DFT results

[SevenNet-0 (machine-learned potential)] SrAu2ZnSn in I-4m2, #119, Co atom occupying a Zn lattice site, 1 out of 5: substitution energy = 1.16 eV
[PET-MAD-S 1.6 (machine-learned potential)] YPtSi in Pnma, #62, Hf atom occupying an Y lattice site, 1 out of 8: substitution energy = 0.68 eV
[DFT (PBEsol)] Sr4In2N in I41/amd, #141, P atom occupying a N lattice site, 1 out of 4: substitution energy = 0.48 eV
[DFT (r2SCAN)] Cu2HgSiSe2Te2 in Fmm2, #42, Sb atom occupying a Hg lattice site, 1 out of 4: substitution energy = 1.21 eV
[DFT (PBEsol)] KCdCl3 in Imma, #74, S atom occupying a Cl lattice site (4-fold site), 1 out of 18: substitution energy = 2.77 eV
[DFT (LDA)] ordered PtSSe0.5Te0.5 in Cm, #8, Cr atom occupying a Pt lattice site (next to 1 S, 2 Se and 3 Te), 1 out of 12 (remark: doubtful: it includes the strain energy of another functional's geometry): substitution energy = 0.12 eV
[r2SCAN+SOC] AgCuIn2Se4 in I-42m, #121, S atom occupying a Se lattice site, 1 out of 16 (remark: doubtful: it includes the strain energy of another functional's geometry): substitution energy = -0.13 eV
[vdW-DF3-opt2] A15 Ta3Au, In atom occupying an Au lattice site, 1 out of 8 (remark: doubtful: it includes the strain energy of another functional's geometry): substitution energy = 0.69 eV
[DFT (PBEsol)] zinc-blende CdS in F-43m, #216, Te atom occupying a Cd lattice site, 1 out of 16: substitution energy = 2.74 eV
[r2SCAN+D3(BJ)] CaGa4O7 in C2/c, #15, C atom occupying a Ga lattice site (site 2 of 2), 1 out of 8: substitution energy = 4.65 eV
[DFT (PBEsol)] LaAu3In4 in P4/mmm, #123, Pt atom occupying an Au lattice site (5-fold site), 1 out of 12: substitution energy = -0.41 eV
[PET-MAD-S 1.6 (machine-learned potential)] Ga5AlAs4Sb2 in P3m1, #156, Si atom occupying a Sb lattice site (next to 4 Ga), 1 out of 8: substitution energy = 0.51 eV
[vdW-DF-cx] ordered ZnS0.625Se0.375 in Pmm2, #25, Br atom occupying a Se lattice site (site 2 of 2), 1 out of 6 (remark: doubtful: it includes the strain energy of another functional's geometry): substitution energy = 1.34 eV
[DFT (PBEsol)] Sc4RuAg in P4/mmm, #123, Pt atom occupying a Ru lattice site, 1 out of 4: substitution energy = -0.99 eV
[MACE-MPA-0 (machine-learned potential)] HfCr2Al5 in C2/m, #12, Ti atom occupying a Hf lattice site, 1 out of 4: substitution energy = 0.02 eV
[DFT (LDA)] Pb5CdSe3Te3 in P3m1, #156, Sb atom occupying a Te lattice site (site 3 of 3), 1 out of 12 (remark: doubtful: it includes the strain energy of another functional's geometry): substitution energy = 1.17 eV
[r2SCAN+SOC] IrRhNiAl3 in P3m1, Hg substituting for Al (next to 3 Ir, 2 Ni and 3 Rh), 1 in 18 (remark: doubtful: it includes the strain energy of another functional's geometry): substitution energy = 3.05 eV
[DFT (LDA)] ordered Hf0.5Ti1.5CN in P4/mmm, #123, Ru atom occupying a Ti lattice site (next to 4 C and 2 N), 1 out of 12 (remark: doubtful: it includes the strain energy of another functional's geometry): substitution energy = 4.09 eV
[DFT (r2SCAN)] Ag3PSe4 in Pmn21, Ge substituting for P, 1 in 4: substitution energy = -0.22 eV
[DFT (r2SCAN)] ordered AlAs0.875Sb0.125 in Pmm2, #25, Si atom occupying an Al lattice site (site 6 of 6), 1 out of 16 (remark: doubtful): substitution energy = 2.03 eV
[r2SCAN+D3(BJ)-ATM] MgSb2P2O10 in P1, #1, C atom occupying a P lattice site (site 1 of 2), 1 out of 6: substitution energy = 5.06 eV
[r2SCAN+D3(BJ)-ATM] Li3ClI2 in Imm2, Te substituting for I, 1 in 10 (remark: doubtful: it includes the strain energy of another functional's geometry): substitution energy = 2.55 eV
[DFT (PBEsol)] D0c Pt3Al, Ta atom occupying an Al lattice site, 1 out of 8: substitution energy = -0.54 eV
[DFT (PBEsol)] V5S8 in C2/m, #12, Mn atom occupying a vanadium lattice site (site 3 of 3), 1 out of 10: substitution energy = 1.05 eV
[r2SCAN+D3(BJ)-ATM] Ti3V3C5N in P4/mmm, O substituting for C (site 3 of 3), 1 in 20 (remark: doubtful: it includes the strain energy of another functional's geometry): substitution energy = -4.30 eV
[DFT (r2SCAN)] VCo3 in Pm-3m, #221, Sb atom occupying a Co lattice site, 1 out of 24: substitution energy = 0.82 eV
[PET-OMat-S (machine-learned potential)] AgCu2TiS4 in I-42m, #121, Sb atom occupying a S lattice site, 1 out of 16: substitution energy = 1.50 eV
[optPBE-vdW] LaPdZnGe2 in I-4m2, Ga substituting for Zn, 1 in 5: substitution energy = 0.23 eV
[DFT (r2SCAN)] ScAuIn5 in P4/mmm, Al substituting for In (11-fold site), 1 in 20: substitution energy = 0.10 eV
[PET-MAD-S 1.6 (machine-learned potential)] ordered In0.4Ga0.6Sb in F222, #22, Se atom occupying a Sb lattice site (next to 4 In and 2 Sb), 1 out of 15: substitution energy = -0.85 eV
[PET-OMat-S (machine-learned potential)] YCu2BiO2Se2 in P4mm, #99, Ti atom occupying an Y lattice site, 1 out of 4: substitution energy = 2.63 eV
[DFT (PBEsol)] Pd13Cu3 in Amm2, #38, Li atom occupying a Pd lattice site (site 3 of 7), 1 out of 26: substitution energy = -0.89 eV